First-principles data

Within WC, Fe3NiPt2 (P4/mmm) (remark: not the ground state) is found to have a mean atomic volume of 13.0 Å³/atom.
Within PET-OMat-S (machine-learned potential), N2SrV (P2_1/c) is found to have an E_f of -1.10 eV per atom.